Within r2SCAN+rVV10, a polar o-phase (Pca21) HfO$_{2}$ (111) film with 6 layers of metal ions and vacuum on both sides (polar axis c, 1×2 cell, with 2 × (OH⁻ added on the positive face and H⁺ added on the negative face), doped with 2 Y for Hf and 1 O vacancy per 90 Å² cell, dopants in the middle layers) (remark: not checked against measurements) is found to have a mean CN_eff(Y) of 7.15, an average Y bond length of 2.318 angstrom, an average Bader charge of Y of 2.25 e, a shortest interatomic distance d(Y–Y) of 3.64 angstrom, a minimum Y–oxygen vacancy separation of 3.45 angstrom and an average change in host bond vectors far from the dopant sites of 0.03 angstrom.